At the PET-OMAD-S (machine-learned potential) level, a carbon-for-nitrogen substitution (next to 4 In) in In2AlNP2 [P1, no. 1] (1 in 4) shows a substitution energy of 2.17 eV.
According to DFT (PBEsol), CoV [P63/mmc] has a lattice parameter along the a axis of 4.694 Å, a unit-cell parameter c of 7.249 Å, a theoretical density of 7.915 g/cc, an average nearest-neighbour interatomic distance of 2.371 Å and a closest atom–atom distance of 2.239 Å.